First-principles data

otherwise chlorine-terminated Si(001)-2×1 surface, reaction GeH3Cl(g) → GeH3* + Cl* (dissociative adsorption) at the two atoms of one dimer (bare Si and bare Si), 2.36 nm² cell
functional: r²SCAN+rVV10
remark: this method missed its lab check on barriers
forward barrier from the adsorbed state: 0.15 eV
E_TS relative to the separated reactants: -0.73 eV
reverse activation energy: 2.10 eV

α-quartz SiO2(0001) with 9.7 geminal silanols per nm², reaction O-H* + SiMe3(NMe2) → O-SiMe3* + HNMe2 (first ligand exchange), 1.44 nm² cell
functional: HSE06-D3(BJ)//r²SCAN+rVV10
remark: r2SCAN+rVV10 missed its lab check on barriers
E_a (relative to the adsorbed state): 0.52 eV
transition state energy with respect to the isolated reactants: -0.26 eV
E_b,rev referenced to the adsorbed products: 0.95 eV
effective energy barrier including the desorption step (largest climb from any state to any later state): 0.52 eV